r²SCAN predicts that the (31-42) surface plane of Co3RhSn3Ge3Te6 (R-3, no. 148) (no spin) has a surface energy γ of 0.85 J/m^2.

Meep, on r2SCAN with the gap of HSE06 predicts that Y2WO6 (P212121, no. 19) (gap: HSE06, wavelength: 193, period: 100, width: 30, height: 150) has an extinction ratio of the wire grid at 193 nm of 38.6 dB and an optical transmission through the wire-grid polarizer (WGP) at 193 nm of 25 %.